| Formula | Space group | Case | Method | Remark | Result | experimental value |
|---|---|---|---|---|---|---|
| MnFe2CoNi12 | R-3m | - | optB88-vdW | - | density of states N(E) averaged over approximately E_F ± 0.4 eV 1.071 states/eV per atom; spin polarization around the Fermi energy -49.73 %; maximum site-projected spin moment 3.138 μ_B | - |
| VWMo2Si8 | I-4m2 | - | SCAN | doubtful: the average over energy may be far from the value at the Fermi level itself, and can even change the other way | density of states N(E) averaged over approximately E_F ± 0.4 eV 0.248 states/eV per atom | - |
| TaVSi4 | P2 | ε_biax = +3% in the (001) plane | DFT-LDA | - | density of states N(E) averaged over approximately E_F ± 0.4 eV 0.412 states/eV per atom; avg. in-plane stress (+ = tension) 12.73 GPa | - |
| NbAl5 | P6_322 | - | DFT (PBE) | doubtful | density of states N(E) averaged over approximately E_F ± 0.4 eV 0.505 states/eV per atom | - |
| MoW2S9 | Cmmm | - | DFT (PBE) | - | density of states N(E) averaged over approximately E_F ± 0.4 eV 0.611 states/eV per atom | - |
| Fe7Co4Ni3 | Pm | - | DFT (PBEsol) | - | density of states N(E) averaged over approximately E_F ± 0.4 eV 1.127 states/eV per atom; spin polarization around the Fermi energy -27.85 %; maximum site-projected spin moment 2.529 μ_B | - |
| B2 MnPd | Pm-3m | uniaxially strained by -2% along [001] | LDA (VWN) | - | density of states N(E) averaged over approximately E_F ± 0.4 eV 0.614 states/eV per atom; maximum site-projected spin moment 3.698 μ_B | unstrained MnPd (CuAuI type, P4/mmm): ordered moment 4.4 μB (for Mn, 298 K, neutron diffraction) |
| pyrite-type NiAs2 | Pa-3 | - | DFT (PBEsol) | - | density of states N(E) averaged over approximately E_F ± 0.4 eV 0.311 states/eV per atom | - |
| HfZrV2W2 | Pmma | - | r2SCAN meta-GGA | - | density of states N(E) averaged over approximately E_F ± 0.4 eV 0.960 states/eV per atom | - |
| TiMo2SiC4 | P3m1 | P3m1 order with 30% unlike pairs | DFT (PBEsol) | - | density of states N(E) averaged over approximately E_F ± 0.4 eV 0.488 states/eV per atom; E_rel (reference: P3m1 ordering, 20% unlike pairs) 24.19 meV per atom | - |
| In3Te4 | Fd-3m | - | PBE+D3(BJ) | - | density of states N(E) averaged over approximately E_F ± 0.4 eV 0.324 states/eV per atom | - |
| Ti2Pt3Se10 | P-3m1 | ε_biax = -0.5% in the (11-20) plane | PBE+D3(BJ) | doubtful | density of states N(E) averaged over approximately E_F ± 0.4 eV 0.306 states/eV per atom | - |
| Zr2CN | P-3m1 | - | DFT-LDA | - | density of states N(E) averaged over approximately E_F ± 0.4 eV 0.231 states/eV per atom | - |
| CoNi4Si10 | R-3m | +1.5% uniaxial strain along [0001], other dimensions held | rev-vdW-DF2 | - | density of states N(E) averaged over approximately E_F ± 0.4 eV 0.251 states/eV per atom | - |
| CoNiSi4 | P4/mmm | - | DFT (PBEsol) | - | density of states N(E) averaged over approximately E_F ± 0.4 eV 0.201 states/eV per atom | - |
| Ta2VNb3C6 | C2/m | +0.75% biaxial strain in the (100) plane | r2SCAN meta-GGA | - | density of states N(E) averaged over approximately E_F ± 0.4 eV 0.379 states/eV per atom; strain energy 2.809 meV per atom; avg. in-plane stress (+ = tension) 5.582 GPa | - |
| TaWMo2Ge4Si4 | Imm2 | at 20 GPa | DFT (PBEsol) | - | density of states N(E) averaged over approximately E_F ± 0.4 eV 0.264 states/eV per atom | - |
| TiMn2 | P6_3/mmc | ε_biax = -0.75% in the (0001) plane | rSCAN | - | density of states N(E) averaged over approximately E_F ± 0.4 eV 1.200 states/eV per atom | - |
| WMo3Se3Te5 | Pm | +3% biaxial strain in the (001) plane, other dimensions held | r2SCAN+D3(BJ) | - | density of states N(E) averaged over approximately E_F ± 0.4 eV 0.299 states/eV per atom; strain energy 24.14 meV per atom; avg. in-plane stress (+ = tension) 5.104 GPa | - |
| Ge2Sn | P3m1 | - | DFT (PBE) | - | density of states N(E) averaged over approximately E_F ± 0.4 eV 0.142 states/eV per atom | - |
| LaTe2 | P4/nmm | - | TPSS | - | density of states N(E) averaged over approximately E_F ± 0.4 eV 0.203 states/eV per atom | - |
| HfMoN2 | P-6 | - | WC | - | density of states N(E) averaged over approximately E_F ± 0.4 eV 0.192 states/eV per atom | - |
| Cu3Si4O12 | Im-3 | - | WC | - | density of states N(E) averaged over approximately E_F ± 0.4 eV 0.334 states/eV per atom; spin polarization around the Fermi energy 34.92 %; maximum site-projected spin moment 0.193 μ_B | - |
| Nb5MoC3B3 | P3m1 | at 2.5 GPa | DFT (PBE) | - | density of states N(E) averaged over approximately E_F ± 0.4 eV 0.435 states/eV per atom | - |